Computed values

When the band of the O-H stretch of OH bonded to Al (2 modes per cell) at the reacting site before the step Al-O-H* + Hf(NMe2)4 → Al-O-Hf(NMe2)3* + HNMe2 (earlier: AlMe3 monomer binds at O-H and loses Me as CH4, then H2O replaces the grafted group's Me with OH, releasing CH4 (twice)) on α-cristobalite SiO2(101) with 4.9 single silanols per nm² (1.6 nm² cell) is calculated with r²SCAN+rVV10 (remark: such values missed their lab check in r2SCAN+rVV10), the harmonic wavenumber (intensity-weighted mean) is 3887 cm-1, the anharmonic wavenumber (Morse estimate) is 3703 cm-1 and the harmonic wavenumber with D in place of H is 2831 cm-1.